Formula	Symmetry	System	Method	Remark	Result
cyclo[CH(CH₂CH₃)CH₂CH₂CH₂CH₂]_ads → cyclo[C(CH₂CH₃)CH₂CH₂CH₂CH₂]_ads + H_ads at the ruthenium (10-15) surface	-	-	rev-vdW-DF2	not checked against measurements	reaction energy (each species adsorbed separately) -0.37 eV
hydroxylated (111) surface of MgO with a bridging OH coverage of 13.1 nm⁻²	-	intact adsorbed AlMe3, surface coverage 1.09 nm⁻²	r2SCAN on r2SCAN+rVV10 geometries	-	shift of the vacuum level by the adsorbate (relative to the adsorbate-free surface) 1.97 eV
wz-Al₀.₆₇Sc₀.₃₃N with Ti and compensating vacancies on 6.25% and 2.08% of the cation lattice sites, respectively	-	zero pressure, one Al₂₈Sc₁₆Ti₃N₄₈ SQS	r2SCAN+rVV10	-	density 3.445 g/cm³; effective polar phonon frequency (perpendicular to c) 606 cm-1; effective polar phonon frequency (along c) 412 cm-1
InGaZnO₄ in the amorphous state	-	O atom (bonded to 1 In, 2 Ga and 1 Zn at 1.83 to 2.26 Å), quenched, defect-free, sample ID 7	LAK on r2SCAN geometries	such values missed their lab check; a learned potential made the glass	quadrupole coupling C_Q of ¹⁷O -2.32 MHz
Mo(Mn) Σ3 (112)/[1-10] symmetric tilt grain boundary, bcc Mo host with Mn at the boundary	-	solute replacing Mo at 1.4 Å from the GB plane, coverage of 1 atom per 0.73 nm²	r2SCAN meta-GGA	this method missed its lab check	segregation energy from a substitutional site in bulk Mo (negative if bound) -0.08 eV
alpha-quartz O₂Si	P3₂21, #154	Zn dopant on a Si site, charge -2, atom: O with 1 Si at 1.56 Å and 1 Zn at 1.92 Å, 1.9 Å from the defect	r2SCAN ΔSCF	such values missed their lab check	core-level O 1s binding-energy shift (relative to the perfect crystal) -4.27 eV; initial-state part of the O 1s shift (relative to the perfect crystal) -3.77 eV; final-state (screening) part of the O 1s shift (relative to the perfect crystal) -0.50 eV
the reaction star-C4* → CCC* + C* on Al/Ni-terminated NiAl(110)	-	star-C4: three bare carbon atoms around a fourth	RPBE//rev-vdW-DF2	-	activation barrier from the adsorbed reactant 0.84 eV
NH3 adsorbed on Rh(111) precovered with 9.9 O per nm²	-	1.01 nm² cell	rev-vdW-DF2	the layer rearranges into a higher form than its reference, and a lower one may exist; the search may have missed a lower arrangement of the layer	shortest bond from adsorbate N to surface Rh 2.14 Å; N-H bond length within the adsorbate 1.03 Å
SrO termination of the clean tetragonal SrTiO₃(001) surface	-	etch step CH2F2(g) → CH2F (on 1 O and 1 Sr) + F (on 2 Sr) (CH2F2 breaking its C-F bond), 1.21 nm² surface cell	ωB97M-V//r2SCAN+rVV10	not checked against measurements	activation barrier (from the adsorbed state) 2.13 eV; transition-state energy (relative to the separated reactants) 1.59 eV; reverse barrier 3.92 eV
freestanding (010)-oriented Hf₀.₅Zr₀.₅O₂ thin film 4 cation layers thick, cut from the ferroelectric orthorhombic Pca2_1 phase	-	polar axis c, Hf and Zr in alternate planes, in-plane lattice relaxed, with areas as cut, bare	r2SCAN+rVV10	not checked against measurements	lower principal in-plane strain from the bulk's lattice (positive if tensile) -0.99 %; higher principal in-plane strain from the bulk's lattice (positive if tensile) 1.91 %; energy gained by relaxing the in-plane lattice 11.7 meV per cation
gaseous Te(SH)⁺	-	triplet, cation of: (sulfanyl)tellurium	ωB97X-D3(BJ)	a ground state's spin is unsure	Te-S distance 2.290 Å
reaction Mo((CH3)3CN)2(N(CH3)2)2(NH2)* + H* → Mo((CH3)3CN)2(N(CH3)2)(NH2)* + HN(CH3)2* on Mo/N-terminated β-Mo2N(001)	-	-	RPBE//rev-vdW-DF2	-	activation barrier from the separately adsorbed reactants 1.04 eV
Al-doped polar orthorhombic Hf₀.₅Zr₀.₅O₂ (Pca2₁) with Al on 6.25% of cation sites and charge-compensating vacancies on 1.56% of O sites	-	(111) film, biaxial strain ε = +1%, one quasi-random cation arrangement in a Hf₁₅Zr₁₅Al₂O₆₃ cell	DFT (PBEsol)	not checked against measurements	mean static permittivity (at fixed strain) 26.7; static permittivity normal to the film (at fixed strain) 27.8; mean optical permittivity 5.20; static permittivity along the long axis a (at fixed strain) 21.7; static permittivity along b (at fixed strain) 28.2; static permittivity along the polar axis c (at fixed strain) 30.2
zinc-blende AlAs	F-43m	Cd on Al's site	HSE06 hybrid DFT	a further charge may be stable; not checked against measurements	highest stable charge 0.00 e; lowest stable charge -1 e
Si-I	-	vacancy-assisted diffusion of substitutional Ga on Si sites, path: the lowest for long-range travel, charge 0	HSE06 hybrid DFT	the same calculation in r2SCAN missed its lab check	lowest principal value of the saddle's elastic dipole less the ground state's orientation average (positive if it expands the crystal) -15.8 eV; middle principal value of the saddle's elastic dipole less the ground state's orientation average (positive if it expands the crystal) -7.6 eV; highest principal value of the saddle's elastic dipole less the ground state's orientation average (positive if it expands the crystal) 4.8 eV
AsGa	F-43m, #216	substitutional Si on the As site at the (111) extrinsic stacking fault, net charge -1 e	r2SCAN (VASP)	not checked against measurements; uncertain by about 0.005 eV from the potential step across the fault	segregation energy (on the site nearest the fault plane, negative if bound, from the side of the polar fault on which the guest's energy is lower) 0.008 eV; segregation energy (on the lowest site near the fault, negative if bound, from the side of the polar fault on which the guest's energy is lower) 0.007 eV